Simulation summary

compound, symmetry, system, method, result
PtCu₅Sn₆, #12, +2% isotropic strain within the (001) plane, MACE-MPA-0 (machine-learned potential), "energy relative to the unstrained cell 5.242 meV/atom; mean in-plane stress, positive in tension 2.070 GPa"
BaSrNiWO₆, #216, uniaxial strain ∥ [001]: -1.6%, PET-OMat-S (machine-learned potential), "energy relative to the unstrained cell 1.686 meV/atom; uniaxial stress, positive in tension -2.626 GPa"
Mg₂CdZn₂Te₅, #44, "+1.5% biaxial strain parallel to (010), zero out-of-plane strain", DFT-r2SCAN, "energy relative to the unstrained cell 4.330 meV/atom; mean in-plane stress, positive in tension 1.401 GPa"
ordered In₀.₇₅Ga₀.₂₅P, #215, "-3.6% uniaxial deformation along [110], cell otherwise fixed", PET-OMat-S (machine-learned potential), "energy relative to the unstrained cell 12.19 meV/atom; uniaxial stress, positive in tension -4.451 GPa"